| Crystal | Space group | Theory | Remark | Result | measured |
|---|---|---|---|---|---|
| Ta3Al2C(100)/CaO(100) | - | r²SCAN+rVV10 | - | smallest cross-interface atomic separation 1.89 Å; dipole-induced potential shift at the interface 3.17 eV | - |
| I4/mmm La2BiO2(101) on R-3m RbLaO2(10-14), fit 2 | - | r²SCAN+rVV10 | - | smallest cross-interface atomic separation 2.38 Å; dipole-induced potential shift at the interface 1.79 eV | - |
| P-3m1 TiSe2(0001) on I-42d ZnGeP2(101) | - | r²SCAN+rVV10 | this method failed a lab check: work of separation | interface separation energy 0.451 J/m² | - |
| C2/m MgV2O6(201) on P63/mmc MoTe2(0001) | - | r²SCAN+rVV10 | - | interface separation energy 0.299 J/m²; smallest cross-interface atomic separation 3.08 Å; dipole-induced potential shift at the interface 1.43 eV | - |
| cubic CdSe(110)/La2Zr2O7(110) | - | r²SCAN+rVV10 | - | interface separation energy 0.501 J/m²; smallest cross-interface atomic separation 2.19 Å; dipole-induced potential shift at the interface 0.903 eV | - |
| Immm V3B4(112) on P-62m CaAgAs(0001), fit 2 | - | r²SCAN+rVV10 | - | smallest cross-interface atomic separation 2.09 Å; dipole-induced potential shift at the interface 2.11 eV | - |
| Lu(10-11)/Rb2O(100), coincidence cell 4 | - | r²SCAN+rVV10 | - | smallest cross-interface atomic separation 3.95 Å; dipole-induced potential shift at the interface 1.84 eV | - |
| SiO2/HfO2 (amorphous, oxide dipole layer with Ti/Nb = 75/25) | - | DFT (r2SCAN) | a learned potential made the glass | gate threshold voltage shift -0.107 V; increase in total thickness (Δd) 2.70 Å; energy relative to the crystalline oxide, normalised per cation 0.129 eV | - |
| HoNiSb(110) on an Ag3PO4(110) substrate | - | r²SCAN+rVV10 with HSE06 band edges | 4f levels left out | valence band step from the substrate to the film 1.27 eV; conduction band step from the substrate to the film -0.0822 eV | - |
| NbIr(110)/Sr2TiO4(001) contact | - | r²SCAN+rVV10 with HSE06 band edges | this method failed a lab check: a barrier's change between two metals on one substrate | n-type Schottky barrier height -0.0852 eV; p-type Schottky barrier height 3.62 eV | - |
| F-43m CdS(110) on I-42d CuInSe2(110) | - | r²SCAN+rVV10 with HSE06 band edges | - | valence band step from the substrate to the film -1.12 eV; conduction band step from the substrate to the film 0.245 eV | the interface of CdS with CuInSe2: valence band offset = 0.8 eV (in size, single crystal, (011) face, 298 K, unreacted interface, CdS deposited at room temperature on cleaved face, photoemission), conduction band offset = 0 eV (in size, film, Cu-poor polycrystalline CuInSe2, chemical-bath CdS, S/Se intermixed interface, inverse photoemission and photoemission) |
| GaS/arsenene bilayer | - | r²SCAN+rVV10 with HSE06 band edges | this method failed a lab check: barrier for holes | valence band step from the top layer to the bottom layer 1.17 eV | - |
| NaF(100)/AgAlSe2(110) | - | r²SCAN+rVV10 | - | interface separation energy 0.393 J/m²; smallest cross-interface atomic separation 1.73 Å; dipole-induced potential shift at the interface -1.66 eV | - |
| IrSc on amorphous Al2O3 | - | DFT (r2SCAN) | a learned potential made the glass; this method failed a lab check: effective work function on HfO₂ | effective work function 3.61 eV | - |
| PtS(101)/InGaN2(110) [wurtzite (10-10)] | - | r²SCAN+rVV10 | - | interface separation energy 1.61 J/m²; smallest cross-interface atomic separation 1.71 Å; dipole-induced potential shift at the interface 1.25 eV | - |
| LaMg6Ge2 | P4/mmm, no. 123 | DFT (r2SCAN) | - | volume per atom 22 Å³ per atom | - |
| junction between AlAsP (P fraction 0.625) and In0.4375Al0.5625As0.4375P0.5625, pseudomorphic on In0.4375Al0.5625As0.4375P0.5625(001) | - | HSE06 with spin–orbit coupling | - | conduction band step from the first layer to the second layer 0.371 eV; valence band step from the second layer to the first layer -0.0952 eV; theoretical band gap Eg of the first layer 1.74 eV; theoretical band gap Eg of the second layer 2.02 eV | - |
| Fm-3m Pt(111) on Pmn21 Te2SO7(110) | - | r²SCAN+rVV10 with HSE06 band edges | this method failed a lab check: a barrier's change between two metals on one substrate | n-type Schottky barrier height 2.71 eV; p-type Schottky barrier height 2.11 eV | - |
| Mo5Si3(110)/Cu2CdSiTe4(110) contact | - | r²SCAN+rVV10 with HSE06 band edges | this method failed a lab check: a barrier's change between two metals on one substrate | n-type Schottky barrier height 0.690 eV; p-type Schottky barrier height 0.450 eV | - |
| P63/mmc Sm(0001) on Fm-3m YH2(111) | - | r²SCAN+rVV10 | - | interface separation energy 1.84 J/m²; smallest cross-interface atomic separation 2.31 Å; ΔΦ (film relative to the substrate) 0.432 eV | - |
| Pt(111)/ThSe2(001), coincidence cell 2 | - | r²SCAN+rVV10 | this method failed a lab check: work of separation | interface separation energy 2.14 J/m² | - |
| InAs(110) on an AlP(110) substrate | - | r²SCAN+rVV10 with HSE06 band edges | - | valence band step from the substrate to the film 0.963 eV; conduction band step from the substrate to the film -1.01 eV | - |
| Cu3Al on Al2O3 | - | DFT (r2SCAN) | a learned potential made the glass | electrode work function (WF) after interface cleavage 4.31 eV; work of separation with slabs frozen at the interface geometry 1.23 J/m² | - |
| Ba2ZnSb2(011)/InSe(0001) [P-6m2], coincidence cell 2 | - | r²SCAN+rVV10 | - | interface separation energy 0.319 J/m²; smallest cross-interface atomic separation 3.28 Å; dipole-induced potential shift at the interface -0.751 eV | - |
| BaCu2O2(001)/monoclinic Al2O3(100) | - | r²SCAN+rVV10 | - | interface separation energy 0.918 J/m²; smallest cross-interface atomic separation 1.92 Å; dipole-induced potential shift at the interface -1.35 eV | - |
| chalcopyrite Ga0.5Al0.5As | I-42d, no. 122 | r²SCAN+rVV10 | - | shear modulus 46 GPa; tensile modulus 115 GPa | - |
| BeTe(110) on a Ga2AsP(100) [zincblende (110)] substrate | - | r²SCAN+rVV10 with HSE06 band edges | - | valence band step from the substrate to the film -0.0641 eV; conduction band step from the substrate to the film 0.560 eV | - |
| Fm-3m YH2(110) on Pnma PtSi(101) | - | r²SCAN+rVV10 | - | interface separation energy 2.10 J/m²; smallest cross-interface atomic separation 1.70 Å; ΔΦ (film relative to the substrate) -3.30 eV | - |
| cubic LaAlO3(100)/Bi2SiO5(100) | - | r²SCAN+rVV10 | - | interface separation energy 1.93 J/m²; smallest cross-interface atomic separation 1.81 Å; dipole-induced potential shift at the interface 0.359 eV | - |
| PbZrO3(100)/ScNiSb(110), coincidence cell 2 | - | r²SCAN+rVV10 | - | interface separation energy 1.28 J/m²; smallest cross-interface atomic separation 1.96 Å; dipole-induced potential shift at the interface -0.957 eV | - |
| 4H-SiC covered by Al0.6Hf0.4O1.03N0.44 | - | dielectric-dependent PBE0 | a learned potential made the glass | theoretical Eg (insulator) 5.03 eV | - |
| Pnnm FeSe2(010) on Fddd RuAl2(111) | - | r²SCAN+rVV10 | - | interface separation energy 1.98 J/m²; smallest cross-interface atomic separation 2.37 Å; dipole-induced potential shift at the interface 0.731 eV | - |